DFT results

[r2SCAN meta-GGA] ThCr2Si2-type BaRh2As2 [I4/mmm]: mean atomic volume = 21.4 Å^3/atom
[r2SCAN meta-GGA] BeCN2 [Pbcm], (001) surface: surface energy γ = 0.07 J m-2